Calculations on a substitutional copper impurity in diamond (C) (defect conc. 1E20/cm3, q = -1, 2 unpaired e⁻, excl. free-carrier scattering) with PBEsol (partly with r2SCAN force constants) + T-matrix and Boltzmann transport (remark: the same calculation in r2SCAN missed its lab check on dopants that give free carriers; leaves out scattering by the defect's spin or reorientation; rough, as its spin state depends on the k-points) yield an average phonon-defect scattering rate at 4 THz due to the mass difference only of 1.1 ns⁻¹, an average phonon-defect scattering rate at 6 THz due to the mass difference only of 9.0 ns⁻¹, an average phonon-defect scattering rate at 8 THz due to the mass difference only of 71 ns⁻¹, an average phonon-defect scattering rate at 12 THz due to the mass difference only of 270 ns⁻¹, an average phonon-defect scattering rate at 16 THz due to the mass difference only of 77 ns⁻¹ and an average phonon-defect scattering rate at 24 THz due to the mass difference only of 77 ns⁻¹.

Calculations on an yttrium-on-magnesium substitution in MgO (charge +1, defect conc. 1E20 cm-3, w/o free-carrier scattering) with PBEsol (partly with r2SCAN force constants) + T-matrix and Boltzmann transport (remark: the same calculation in r2SCAN missed its lab check on dopants that give free carriers) yield an average phonon-defect scattering rate at 2 THz due to the mass difference only of 0.99 ns⁻¹, an average phonon-defect scattering rate at 3 THz due to the mass difference only of 9.2 ns⁻¹, an average phonon-defect scattering rate at 4 THz due to the mass difference only of 94 ns⁻¹, an average phonon-defect scattering rate at 6 THz due to the mass difference only of 99 ns⁻¹, an average phonon-defect scattering rate at 8 THz due to the mass difference only of 28 ns⁻¹ and an average phonon-defect scattering rate at 12 THz due to the mass difference only of 19 ns⁻¹.